Calculations on BaInAs (Pnma) with r2SCAN meta-GGA yield a ρ of 5.61 g/cm³, an energy relative to competing phases of -18 meV per atom, a cohesive energy per atom of 3.45 eV atom⁻¹ and a total DOS at the Fermi energy of 0.09 per eV per atom.

With r²SCAN+rVV10, we obtain for Cd₄TeSe₂S (I4̄2m, no. 121) a ρ of 5.51 g/cm³, an energy relative to competing phases of 11 meV per atom and a cohesive energy per atom of 2.70 eV atom⁻¹.

Calculations on Ti₃C₂Sb (P6₃/mmc, no. 194) with r2SCAN meta-GGA yield a ρ of 6.04 g/cm³, an energy relative to competing phases of -9 meV per atom, a cohesive energy per atom of 6.16 eV atom⁻¹ and a total DOS at the Fermi energy of 0.40 per eV per atom.

With r2SCAN meta-GGA, we obtain for Cd7P10 (Fdd2) a ρ of 4.90 g/cm³, an energy relative to competing phases of 21 meV per atom and a cohesive energy per atom of 2.60 eV atom⁻¹.

Calculations on Co8Rh15WS32 (R-3m) with r2SCAN meta-GGA yield a ρ of 5.64 g/cm³, an energy relative to competing phases of 29 meV per atom and a cohesive energy per atom of 4.56 eV atom⁻¹.

With r²SCAN+rVV10, we obtain for Hg₄MgTe₅ (I4̄m2, no. 119) a ρ of 7.06 g/cm³, an energy relative to competing phases of 7 meV per atom and a cohesive energy per atom of 2.06 eV atom⁻¹.

With r2SCAN meta-GGA, we obtain for Mo26Ga (Im-3m) (no spin) a ρ of 10.12 g/cm³, a cohesive energy per atom of 5.54 eV atom⁻¹ and a total DOS at the Fermi energy of 0.496 per eV per atom.

Calculations on Hg₂Mg (I4/mmm, no. 139) with DFT (PBEsol) yield a ρ of 11.16 g/cm³, an energy relative to competing phases of -16 meV per atom and a total DOS at the Fermi energy of 0.25 per eV per atom.